Calculated properties

Mn3O6Te (#148), +2% (0001) biaxial strain by MACE-MPA-0 (machine-learned potential) (remark: not the ground state) -> ΔE vs. the undeformed cell 6.202 meV per atom, average in-plane stress (tensile positive) 3.852 GPa
BaCdF4 (#123) by PBE (remark: without LO-TO splitting) -> top zone-centre optical mode 354 1/cm
KLaO2 (R-3m), +3.6% biaxial strain in the (10-10) plane, other dimensions held by HSE06@PBE -> calculated Eg (direct) 5.402 eV
Ga2AlP3 (I-4m2) by PBEsol -> K0 84 GPa
1T-MoS2 (P-3m1) by LDA -> average DOS within approximately ±0.2 eV of the Fermi level 0.406 states/eV per atom, relative energy vs. the R3m polymorph 275.2 meV per atom
BaGaLaO4 (#107) by PBE -> heat of formation -2.63 eV per atom
GeHf4O16SiSn2 (#115), -3% strain along [100], no Poisson relaxation by PET-OMAD-S (machine-learned potential) (remark: doubtful: the cells may differ in a second way, such as a distortion that only some of them made, so their differences needn't come from the stated change) -> ΔE vs. the undeformed cell 10.84 meV per atom, longitudinal stress in uniaxial tension (+) or compression (−) -10.71 GPa
Cl4PbSn, freestanding sheet, +1% uniaxial strain along the shortest lattice vector by PBEsol -> EA 4.35 eV
Ca4P2O (I4/mmm), +2.25% biaxial strain in the (110) plane, other dimensions held by rev-vdW-DF2 -> directional harmonic mean hole mass ⟨1/mh*⟩⁻¹ 0.402 m₀, ΔE vs. the undeformed cell 10.09 meV per atom, average in-plane stress (tensile positive) 3.146 GPa
MoSnTe4 (#10) by rev-vdW-DF2 -> average DOS within approximately ±0.2 eV of the Fermi level 0.659 states/eV per atom
GeLi2S3 (#9) by SCAN (remark: doubtful) -> directional harmonic mean hole mass ⟨1/mh*⟩⁻¹ 0.858 m₀
LuH3O3 (P63), +3% biaxial strain in the (11-20) plane by HSE06@PBE -> calculated band gap 5.64 eV